Computed values

Calculations on Li/Ta co-substituted wurtzite GaN with cation-site fractions of 4.17% Li and 4.17% Ta (stress-free, one quasi-random Ga44Li2Ta2N48 cell) with r2SCAN+rVV10 yield an effective CN of Ga of 3.9, an average first-shell bond length of Ga of 1.943 Å, an effective CN of Li of 3.9, an average first-shell bond length of Li of 2.036 Å, an effective CN of Ta of 4.0 and an average first-shell bond length of Ta of 1.944 Å.